Simulation summary

| Crystal | Case | Method | Remark | Effective U for charge state 0 [eV] |
|---|---|---|---|---|
| interstitial H near the interface of SiO2 on 4H-SiC(11-20) | 0.1 Å into the amorphous SiO2 from interface 1, bonded to 1 C at charge +1, bonded to 2 Si at charge -1 | HISS | one site in one model; its depth differs with its charge; the same calculation in HSE06 missed its lab check | 0.65 |